{"compound": "TaNb2Mo3", "space_group": "Cmmm", "method": "r2SCAN meta-GGA", "electronic DOS in a window of about ±0.2 eV centered on the Fermi energy [states/eV per atom]": 0.665, "polarization-averaged intraband plasma energy [eV]": 7.690, "direction-averaged ρλ [10⁻¹⁶ Ω m²]": 7.043}
{"compound": "AuFe4Zr", "space_group": "#216", "system": "-0.5% (001) biaxial strain", "method": "HSE06 hybrid DFT", "electronic DOS in a window of about ±0.2 eV centered on the Fermi energy [states/eV per atom]": 0.522, "spin polarization near the Fermi level [%]": -7.73, "largest local magnetic moment (spin contribution) [μ_B]": 3.003, "E_strain [meV per atom]": 0.511, "avg. in-plane stress (+ = tension) [GPa]": -1.195}
{"compound": "FeMnNb4Ta4", "space_group": "#65", "system": "+1.6% strain applied along the [010] axis", "method": "vdW-DF-cx", "electronic DOS in a window of about ±0.2 eV centered on the Fermi energy [states/eV per atom]": 0.777}
{"compound": "Sn3Ge2C", "space_group": "#119", "system": "+2% [001] uniaxial strain, lateral dimensions fixed", "method": "HSE12s", "electronic DOS in a window of about ±0.2 eV centered on the Fermi energy [states/eV per atom]": 0.068, "E_strain [meV per atom]": 3.563, "σ_uniaxial (tensile > 0) [GPa]": 2.297}
{"compound": "Nb4InC2P", "space_group": "P-6m2", "method": "HSE06 hybrid DFT", "electronic DOS in a window of about ±0.2 eV centered on the Fermi energy [states/eV per atom]": 0.369}
{"compound": "Rh2LaSi2C", "space_group": "#139", "system": "constrained to the LaRh2Si2N lattice", "method": "r2SCAN meta-GGA", "electronic DOS in a window of about ±0.2 eV centered on the Fermi energy [states/eV per atom]": 0.404}
{"compound": "VZrTi2Ge2", "space_group": "#115", "method": "vdW-DF3-opt2", "electronic DOS in a window of about ±0.2 eV centered on the Fermi energy [states/eV per atom]": 0.910}
{"compound": "ZrIr2As2", "space_group": "I4/mmm", "system": "on the lattice of ZrCo2As2", "method": "GGA-PBEsol", "electronic DOS in a window of about ±0.2 eV centered on the Fermi energy [states/eV per atom]": 0.632}
{"compound": "MoW2Nb3", "space_group": "#10", "method": "GGA-PBEsol", "electronic DOS in a window of about ±0.2 eV centered on the Fermi energy [states/eV per atom]": 0.591, "G_VRH [GPa]": 88.93, "Hill-averaged Young's modulus [GPa]": 237.6, "ν_VRH": 0.336, "longitudinal wave velocity of the polycrystalline aggregate [km/s]": 5.365, "transverse elastic wave velocity in the polycrystal [km/s]": 2.666}
{"compound": "Ru4Nb3TaLa2", "space_group": "#21", "method": "BLYP", "electronic DOS in a window of about ±0.2 eV centered on the Fermi energy [states/eV per atom]": 0.819}
{"compound": "Ru5TiSi4", "space_group": "P4/mmm", "method": "r2SCAN meta-GGA", "electronic DOS in a window of about ±0.2 eV centered on the Fermi energy [states/eV per atom]": 0.221}
{"compound": "Zr2S3Te", "space_group": "#156", "system": "-0.5% (0001) biaxial strain", "method": "rVV10", "electronic DOS in a window of about ±0.2 eV centered on the Fermi energy [states/eV per atom]": 0.270, "E_strain [meV per atom]": 0.452, "avg. in-plane stress (+ = tension) [GPa]": -0.573}
{"compound": "Sn4CuPd2", "space_group": "#166", "system": "at 4 gigapascals", "method": "r2SCAN meta-GGA", "electronic DOS in a window of about ±0.2 eV centered on the Fermi energy [states/eV per atom]": 0.331}
{"compound": "V2Ru3In", "space_group": "P4/mmm", "method": "r2SCAN meta-GGA", "electronic DOS in a window of about ±0.2 eV centered on the Fermi energy [states/eV per atom]": 1.003, "polarization-averaged intraband plasma energy [eV]": 3.492, "Drude ħω_p (ab-plane component) [eV]": 4.086, "intraband plasma energy for polarisation parallel to the c axis [eV]": 1.789, "direction-averaged ρλ [10⁻¹⁶ Ω m²]": 11.34, "in-plane ρλ product [10⁻¹⁶ Ω m²]": 8.553}
{"compound": "Ru4Sr2Ge2AsP", "space_group": "#38", "system": "+1% (100) biaxial strain", "method": "r²SCAN+rVV10", "electronic DOS in a window of about ±0.2 eV centered on the Fermi energy [states/eV per atom]": 0.429}
{"compound": "NiTiSi", "space_group": "#12", "method": "DFT-LDA", "electronic DOS in a window of about ±0.2 eV centered on the Fermi energy [states/eV per atom]": 0.735}
{"compound": "Sc2MoZn5", "space_group": "I4mm", "method": "MS-PBEl", "electronic DOS in a window of about ±0.2 eV centered on the Fermi energy [states/eV per atom]": 0.693}
{"compound": "In2PdIrMg4", "space_group": "#187", "method": "SG4", "electronic DOS in a window of about ±0.2 eV centered on the Fermi energy [states/eV per atom]": 0.499}
{"compound": "LaIr3Zn2", "space_group": "P6/mmm", "method": "r2SCAN meta-GGA", "electronic DOS in a window of about ±0.2 eV centered on the Fermi energy [states/eV per atom]": 0.719, "polarization-averaged intraband plasma energy [eV]": 4.453, "Drude ħω_p (ab-plane component) [eV]": 3.537, "intraband plasma energy for polarisation parallel to the c axis [eV]": 5.870, "direction-averaged ρλ [10⁻¹⁶ Ω m²]": 12.51, "in-plane ρλ product [10⁻¹⁶ Ω m²]": 17.47}
{"compound": "Al3CoSc3Si2", "space_group": "#189", "method": "GAM", "electronic DOS in a window of about ±0.2 eV centered on the Fermi energy [states/eV per atom]": 0.424}
{"compound": "ZnPt4Ge2", "space_group": "#123", "method": "r2SCAN meta-GGA", "electronic DOS in a window of about ±0.2 eV centered on the Fermi energy [states/eV per atom]": 0.289}
{"compound": "Fe2Co3Ge", "space_group": "P-3m1", "system": "-1% uniaxial strain along [0001]", "method": "WC", "electronic DOS in a window of about ±0.2 eV centered on the Fermi energy [states/eV per atom]": 0.900, "spin polarization near the Fermi level [%]": -60.68, "largest local magnetic moment (spin contribution) [μ_B]": 2.779}
{"compound": "In4NiCuCa2", "space_group": "#38", "method": "GGA-PBEsol", "electronic DOS in a window of about ±0.2 eV centered on the Fermi energy [states/eV per atom]": 0.400, "G_VRH [GPa]": 35.83, "Hill-averaged Young's modulus [GPa]": 90.29, "ν_VRH": 0.260, "longitudinal wave velocity of the polycrystalline aggregate [km/s]": 4.120, "transverse elastic wave velocity in the polycrystal [km/s]": 2.346}
{"compound": "infinite-layer CuSrO2", "system": "+2.4% strain applied along the [110] axis", "method": "HSE06 hybrid DFT", "electronic DOS in a window of about ±0.2 eV centered on the Fermi energy [states/eV per atom]": 0.142}
{"compound": "CrNi", "space_group": "#51", "method": "BEEF-vdW", "electronic DOS in a window of about ±0.2 eV centered on the Fermi energy [states/eV per atom]": 1.152, "Fermi velocity averaged over the Fermi surface [10⁵ m/s]": 2.081}
{"compound": "Zn2IrCd", "space_group": "#119", "method": "DFT-LDA", "electronic DOS in a window of about ±0.2 eV centered on the Fermi energy [states/eV per atom]": 0.345, "Fermi velocity averaged over the Fermi surface [10⁵ m/s]": 6.472}
{"compound": "Ti4AsInN2", "space_group": "#187", "method": "r2SCAN meta-GGA", "electronic DOS in a window of about ±0.2 eV centered on the Fermi energy [states/eV per atom]": 0.472}
{"compound": "Re3Si4", "space_group": "#139", "method": "HISS+SOC", "electronic DOS in a window of about ±0.2 eV centered on the Fermi energy [states/eV per atom]": 0.290}
{"compound": "Au2Pd3Zr", "space_group": "#65", "system": "+2% (001) biaxial strain", "method": "DFT-LDA", "electronic DOS in a window of about ±0.2 eV centered on the Fermi energy [states/eV per atom]": 0.343}
{"compound": "AlLaSi2", "space_group": "#164", "method": "SCAN", "electronic DOS in a window of about ±0.2 eV centered on the Fermi energy [states/eV per atom]": 0.284}
{"compound": "GaHf2C", "space_group": "#166", "method": "r2SCAN meta-GGA", "electronic DOS in a window of about ±0.2 eV centered on the Fermi energy [states/eV per atom]": 0.251, "Fermi velocity averaged over the Fermi surface [10⁵ m/s]": 6.736, "polarization-averaged intraband plasma energy [eV]": 4.595, "Drude ħω_p (ab-plane component) [eV]": 5.251, "intraband plasma energy for polarisation parallel to the c axis [eV]": 2.860, "direction-averaged ρλ [10⁻¹⁶ Ω m²]": 16.87}
{"compound": "eta-Sn4Au", "space_group": "#68", "system": "+1.6% (001) biaxial strain", "method": "HSE03+SOC", "electronic DOS in a window of about ±0.2 eV centered on the Fermi energy [states/eV per atom]": 0.418, "E_strain [meV per atom]": 3.810, "avg. in-plane stress (+ = tension) [GPa]": 1.368}